Calculated properties

When Be on Ga's site in β-Ga2O3 (space group C2/m) (tetrahedral Ga site, charge +1, no free-carrier scattering, 1e20 defects/cm³, 300 K, relaxation-time approximation) is calculated with HSE06 (partly with r²SCAN force constants) + T-matrix and Boltzmann transport (remark: the same calculation in r2SCAN missed its lab check on dopants that give free carriers; the defect's scattering is probably a little low), the phonon frequency (below which 50% of the heat is carried) is 2.0 THz and the phonon mean free path (below which 50% of the heat is carried) is 72 nm.